{"compound": "monoclinic NiCo2Se4 (001) surface", "space_group": "C2/m", "system": "15.8 Å thick film", "method": "PET-OMat-S (machine-learned potential)", "surface energy [J/m²]": 1.03}
{"compound": "Zr3FeAl3Si2 (10-10) surface", "space_group": "P-62m", "system": "11.4 Å thick film", "method": "r2SCAN+rVV10", "surface energy [J/m²]": 1.78}
{"compound": "BeCu2Br4 (100) surface", "space_group": "I-42m", "system": "14.0 Å thick film", "method": "SCAN+rVV10", "remark": "doubtful: it includes the strain energy of another functional's geometry", "surface energy [J/m²]": 0.23}
{"compound": "Al2BAs3", "space_group": "I-4m2", "system": "(100) surface, 7.5 Å film", "method": "SCAN+rVV10", "remark": "doubtful: it includes the strain energy of another functional's geometry", "surface energy [J/m²]": 0.92}